According to r²SCAN+rVV10, the reaction N-H* + InMe3 → N-InMe2* + CH4 (first ligand exchange) on NH2/H-terminated GaN(10-10) (one NH2 per surface Ga, one H per surface N) (lateral cell size 0.99 nm²) (remark: this method missed its lab check on barriers; a lower path may exist) has an energy barrier relative to the adsorbed reactants of 1.41 eV, an energy of the transition state with respect to the infinitely separated reactants of 0.27 eV, a back-reaction barrier from the surface-bound products of 1.64 eV and an overall kinetic barrier (largest E_later − E_earlier over all pairs of states, counting desorption) of 1.41 eV.
According to HSE06-D3(BJ)//r²SCAN+rVV10, the reaction Ga-O-H* + TiCl4 → Ga-O-TiCl3* + HCl (next cycle's ligand exchange; following O-H* + GaMe3 → O-GaMe2* + CH4 and then O-GaMe2* + H2O → O-GaMe(OH)* + CH4 and then O-GaMe(OH)* + H2O → O-Ga(OH)2* + CH4; the grafted Ga is bonded to one O and one OH of the surface) on α-cristobalite SiO2(101) with 4.9 single silanols per nm² (1.63 nm² cell) (remark: r2SCAN+rVV10 missed its lab check on barriers; the starting surface has a lower form) has an energy barrier relative to the adsorbed reactants of 0.77 eV, an energy of the transition state with respect to the infinitely separated reactants of -0.41 eV, a back-reaction barrier from the surface-bound products of 0.41 eV and an overall kinetic barrier (largest E_later − E_earlier over all pairs of states, counting desorption) of 0.77 eV.
At the RPBE//r²SCAN+rVV10 level, the reaction Ni(CO)4 → Ni(CO)3* + CO (neutral ligand's displacement) on hydroxylated α-Al2O3(0001), with 15.3 bridging OH per nm² (1.37 nm² cell) (remark: not checked against measurements) shows an activation barrier relative to the adsorbed state of 1.10 eV, a TS energy vs. separated reactants of 1.42 eV, a reverse barrier height with respect to the products in their adsorbed state of 0.25 eV and an overall kinetic barrier for reaction and desorption (largest cumulative climb between any state and a later one) of 1.42 eV.
At the RPBE//r²SCAN+rVV10 level, the reaction PH3(g) + CH3* → PH2* + CH4(g) (exchange with a surface group; the molecule's H atom bonds to the surface group's C atom, and the rest of the molecule stays on the surface) at a surface Al atom on otherwise unpassivated AlSb(110) surface (next to an H-covered Sb atom, in-plane cell area 1.61 nm²) (remark: not checked against measurements; the barrier may be largely the molecule's release from another site) shows an activation barrier relative to the adsorbed state of 1.30 eV, a TS energy vs. separated reactants of 0.83 eV and a reverse barrier height with respect to the products in their adsorbed state of 1.01 eV.
At the HSE06-D3(BJ)//r²SCAN+rVV10 with a ωB97M-V cluster correction level, the etch step (*N)2(*NH)SiH + HF(g) + NH3(g) → (*N)2SiHF···*NH2 + NH3(g) (HF adding across the Si-N back bond (to *NH), with NH3 as the proton's relay) on β-Si3N4(0001) with 6.0 NH and 6.0 Si-H per nm² (1.50 nm² slab model) (remark: r2SCAN+rVV10 missed its lab check on barriers) shows an activation barrier relative to the adsorbed reactants of 1.15 eV, an ETS (relative to separated reactants) of 0.11 eV, an energy barrier for the back reaction from the adsorbed product complex of 0.27 eV and an overall barrier height (greatest energy of any state above any preceding one, desorption steps included) of 1.15 eV.
At the HSE06-D3(BJ)//r²SCAN+rVV10 with a ωB97M-V cluster correction level, the reaction O-H* + Si2Cl6 → O-Si(SiCl3)Cl2* + HCl (first ligand exchange; SiCl3 = trichlorosilyl) on 4H-SiC(0001) with 1 ML OH (one per top Si) (lateral cell size 0.98 nm²) (remark: r2SCAN+rVV10 missed its lab check on barriers; on the hexagonally stacked one of this polytype's two terraces) shows an energy barrier relative to the adsorbed reactants of 1.74 eV, an energy of the transition state with respect to the infinitely separated reactants of 1.13 eV, a back-reaction barrier from the surface-bound products of 1.67 eV and an overall kinetic barrier (largest E_later − E_earlier over all pairs of states, counting desorption) of 1.74 eV.
According to PBE0-D3(BJ) on r²SCAN+rVV10 geometries, the reaction Al-O + NH3 → Al-NH2 + H-O of one molecule with one Al-O bond in amorphous Al3O3N (at one 1.86 Å bond picked as typical, with the attacked Al bonded to 5 O and 1 N, and the leaving O to 3 Al at angles of 129° and 140° to the bond) (remark: barely checked against measurements; a learned potential made the glass; other bonds change too; probably about 0.2 eV too low, to judge by coupled cluster on molecules; the search is unsure in glasses with a metal) has an Ea (from the molecule's lowest state next to the bond) of 1.10 eV.
At the r²SCAN+rVV10 level, the reaction Ge2H6(g) + Cl* → GeH3* + GeH3Cl(g) (exchange with a surface group; the two bonds swap partners) at a surface Ge atom on (110) face of germanium capped with chlorine atoms (lateral cell area of 1.36 nm²) (remark: not checked against measurements; a higher saddle may lie on the way; includes the strain of a crowded layer; other bonds change too; the products lie above the transition state; the saddle covers only a later part of the step) shows an activation barrier relative to the adsorbed state of 0.60 eV, a TS energy vs. separated reactants of 0.30 eV and an overall kinetic barrier for reaction and desorption (largest cumulative climb between any state and a later one) of 0.60 eV.